Calculated properties

Task: estimate the GGA-PBEsol result for ordered Tc2Ge0.5Si0.5(110) surface in P4/mmm.
Answer: workfunction 4.56 eV

Task: estimate the r²SCAN result for the (111) surface of TbReCo in Cmcm.
Answer: workfunction 3.06 eV

Task: estimate the GGA-PBEsol result for Hf2ScN3(130) surface in Immm.
Answer: workfunction 2.18 eV

Task: estimate the r²SCAN result for SnNiMn(112) surface in Cmcm.
Answer: workfunction 4.34 eV

Q: What does GGA-PBEsol give for Ga2HfMg(111) surface in P4/mmm?
A: The workfunction is 4.25 eV.

Q: What does r²SCAN give for SnInAg5(31-1) surface in C2/c?
A: The workfunction is 4.18 eV.

Task: estimate the r²SCAN result for Pt6Co7(10-11) surface in R-3m.
Answer: workfunction 4.89 eV

Q: What does r²SCAN give for the (10-1) surface of MnFeGe2 in P21?
A: The workfunction is 4.60 eV.

Task: estimate the r²SCAN result for the (001) surface of Y4TaN5 in I4/m.
Answer: workfunction 1.97 eV

Task: estimate the r²SCAN+rVV10 result for W2K3O7(001) surface in I4/mmm.
Answer: workfunction 1.26 eV

Task: estimate the GGA-PBEsol result for PbPdTi(100) surface in Pnma.
Answer: workfunction 4.32 eV

Task: estimate the GGA-PBEsol result for Tc2VSi(001) surface in P4/mmm.
Answer: workfunction 4.83 eV

Q: What does r²SCAN give for Ru4PrB4(130) surface in P4_2/n?
A: The workfunction is 4.49 eV.

Task: estimate the r²SCAN result for W4Ta3B2(151) surface in Cmmm.
Answer: workfunction 4.18 eV

Task: estimate the r²SCAN result for the (010) surface of ScSi in Pnma.
Answer: workfunction 3.84 eV

Q: What does r²SCAN give for RuTcY(101) surface in Imma?
A: The workfunction is 2.63 eV.

Task: estimate the r²SCAN result for CoFeGe2(101) surface in P2_1.
Answer: workfunction 4.82 eV

Task: estimate the r²SCAN result for Ga6Er(101) surface in P4/nbm.
Answer: workfunction 4.02 eV

Q: What does r²SCAN give for the (100) surface of Cu12FeAl3S16 in I-43m?
A: The workfunction is 5.72 eV.

Q: What does r²SCAN give for LiGe(118) surface in I4_1/amd?
A: The workfunction is 3.78 eV.

Task: estimate the GGA-PBEsol result for filled Re3B-type V3PN(130) surface.
Answer: workfunction 4.17 eV

Task: estimate the r²SCAN result for Au4Pt(107) surface in I4/mmm.
Answer: workfunction 5.26 eV

Q: What does r²SCAN give for the (112) surface of SrMg2Pd2 in I4/mmm?
A: The workfunction is 3.48 eV.

Task: estimate the r²SCAN+rVV10 result for Al2GaZn(111) surface in P4/mmm.
Answer: workfunction 4.09 eV

Task: estimate the r²SCAN result for Au5Cu9(10-11) surface in R-3m.
Answer: workfunction 4.72 eV

Task: estimate the GGA-PBEsol result for the (10-12) surface of Y2InZrN2 in P63/mmc.
Answer: workfunction 3.04 eV

Task: estimate the r²SCAN result for InTa6Sb(211) surface in Pm-3.
Answer: workfunction 4.01 eV

Task: estimate the r²SCAN result for the (11-21) surface of RbAg3Au2 in P6/mmm.
Answer: workfunction 3.35 eV

Q: What does r²SCAN give for FeMnSi2(101) surface in P2_1?
A: The workfunction is 4.87 eV.

Q: What does r²SCAN give for TcNb9Hf2(010) surface in C2/m?
A: The workfunction is 4.51 eV.

Q: What does r²SCAN give for the (100) surface of SrAuIn4 in Cmcm?
A: The workfunction is 3.84 eV.

Q: What does r²SCAN give for CuZrHf(110) surface in I4mm?
A: The workfunction is 3.90 eV.